DFT results

crystal  space group  system  theory  remark  E_vac − EF [eV]
SrAuGa2Sn  No. 44  (100) slab, thickness t = 8.7 Å  GGA-PBEsol  -  3.9
MgBi2  No. 12  (001) slab, thickness t = 8.6 Å  HSE  -  4.2
NiCu2Zn3  No. 123  (110) slab, thickness t = 7.5 Å  r²SCAN  -  4.5
CrRh2  No. 194  (0001) slab, thickness t = 19.1 Å  r²SCAN  -  4.5
CePdAl3  No. 107  (100) slab, thickness t = 8.5 Å  GGA-PBEsol  -  4.1
V3Mo4  No. 139  (100) slab, thickness t = 4.6 Å  GGA-PBEsol  -  4.1
Pd7Cu5  C2/m  (100) surface, 7.2 Å film  HSE  doubtful: the cells may differ in a second way, such as a distortion that only some of them made, so their differences needn't come from the stated change  4.8
TaS2  -  N dopant on a S site in a sheet, with 12.5% nitrogen  r2SCAN+SOC  doubtful  5.1
PdAu4In  -  film with its surfaces parallel to the (100) planes, thickness ≈ 9 Å, indices referred to the ordered cell, Cu substituted for the outermost Au  r²SCAN  -  4.5
Ag3TeS3  No. 11  (001) slab, thickness t = 8.1 Å  r2SCAN+SOC  -  5.1
Ta3Te4  No. 176  (0001) slab, thickness t = 7.1 Å  r²SCAN  -  4.7
IrB  No. 129  (100) slab, thickness t = 17.1 Å  r²SCAN  -  5.0